Ga2Se2Te (space group I4_1md), (100) in-plane biaxial strain of +3%; r²SCAN; calculated bandgap energy: 1.90 eV
K2HgBr2Cl2 (space group C2/m); r²SCAN; maximum zone-centre phonon frequency ω_max of the modelled cell: 258.9 cm⁻¹
Au2GeSb (space group R-3m); GGA-PBEsol; minimum optical phonon frequency ω_min at the Γ point (imaginary modes negative): 85.28 cm⁻¹
ordered Mg0.75Hg0.25S (space group Cmmm); EV93 (remark: doubtful); average electronic part of the relative permittivity: 6.488; mean long-wavelength refractive index: 2.547
La2CoSn (space group R3m); RPA@r2SCAN; E_form: -0.25 eV atom⁻¹
Ti2SnN (space group R-3m); DFT-LDA; DOS near E_F (about ±0.2 eV): 0.708 states/eV per atom; Fermi-surface average of v_F: 3.809 10⁵ m/s
Sr2Sn (space group Fm-3m), pressurized to 8 GPa; r2SCANh; calculated bandgap energy: 0.79 eV
Nb2Mo2CN3 (space group Pm); r²SCAN; average volume per atom: 10.5 A^3/atom
MgCu3B (space group Pm-3m); MACE-MPA-0 (machine-learned potential); average volume per atom: 12.7 A^3/atom
LaGdLu2Co4Si4 (space group Imm2); HSE (remark: doubtful: it relaxed to a cell whose proportions differ from the given one's by over 8%); net magnetic moment μ: 0.58 μB/atom
CaSi2 (space group P4332); r²SCAN; maximum zone-centre phonon frequency ω_max of the modelled cell: 454.9 cm⁻¹
GaTe (space group Fmm2); r2SCAN+D3(BJ); E_form: -0.41 eV atom⁻¹; vs measured: GaTe (C2/m): formation enthalpy = -78 kJ/mol, or -0.40421 eV/atom (298 K, calorimetry)